Simulation summary

compound; space group; case; method; remark; formation energy relative to the most stable C site in the extreme Ni-rich limit, where a native defect has zero formation energy [eV]; formation energy relative to the most stable C site in the extreme Si-rich limit, where a native defect has zero formation energy [eV]; formation energy above that of the most favorable C site, for chemical potentials at the middle of their allowed range [eV]
trinickel silicide; Pm3̄m; C interstitial (Cᵢ); DFT (PBEsol); not checked against measurements; 0.00; 0.00; 0.00